Cu2LiH6 (space group P321)
functional: PET-OMat-S (machine-learned potential)
cell volume per atom: 7.1 A^3/atom